| crystal | space group | system | method | remark | surface energy σ [J m-2] |
|---|---|---|---|---|---|
| Mg2(CH2O2N)(BO3) | C2, #5 | (11-1) face | r2SCAN+rVV10 | may be polar | 0.98 |
| Tl4SnS4(102) surface | P2/m, #10 | - | r2SCAN+rVV10 | - | 0.23 |
| SiTeSe | P21/m | (201) surface | r2SCAN+rVV10 | - | 0.19 |
| Pd2TiO6 | Cmmm | (130) surface | DFT (r2SCAN) | - | 1.37 |
| BaBiPdNbO6(01-15) surface | R3, #146 | - | DFT (r2SCAN) | may be polar | 0.70 |
| As2Te3(0001) surface | R3c, #161 | - | r2SCAN+D4 | - | 0.17 |
| keutschite (AgCu2AsS4) | - | (112) face | r2SCAN+rVV10 | may be polar | 0.53 |
| Ni3AlSi2(11-20) surface | P6/mmm, #191 | spin-unpolarized | DFT (r2SCAN) | - | 2.02 |
| Cs3BaInSn3 | C2/c | (011) surface | DFT (r2SCAN) | - | 0.19 |
| WMoS8 | P1 | (001) surface | r2SCAN+D4 | - | 0.09 |
| Co2RuBe3(310) surface | C2/m, #12 | - | DFT (r2SCAN) | - | 2.51 |
| Sc2Au4ZnAl | P-3m1 | (20-21) surface | DFT (r2SCAN) | - | 1.48 |
| Sc2Fe9Ga4Si2(10-11) surface | R-3m, #166 | - | DFT (r2SCAN) | - | 1.95 |
| Li6SbH2I(221) surface | Fm-3m, #225 | - | r2SCAN+rVV10 | - | 0.50 |
| Y4SbO4I(201) surface | C2/m, #12 | - | DFT (r2SCAN) | perhaps lowered by a distortion | 0.73 |
| Sm2MoMn3Ge4(130) surface | C222, #21 | - | DFT (r2SCAN) | - | 1.30 |